Computed values

r²SCAN predicts that BaIrIn₂ (space group Cmcm, no. 63) (remark: metallic, and in good metals electrons carry most of the heat) has an electronic thermal conductivity LσT at 300 K (Wiedemann–Franz) of 20 W/(m K), a ratio of bulk to shear moduli (K/G) of 1.97, a P-wave velocity V_P of 3.13 km/s, a transverse speed of sound of 1.72 km/s, an average speed of sound of 1.92 km/s, a Θ_D of 192 K and a κ_ph,min of 0.41 W/(m K).

r²SCAN+U predicts that LiCr₂AsO₆ (space group R3, no. 146) has a closest As–O contact distance of 1.81 Å, a closest Li–O contact distance of 1.93 Å and a closest Cr–O contact distance of 1.96 Å.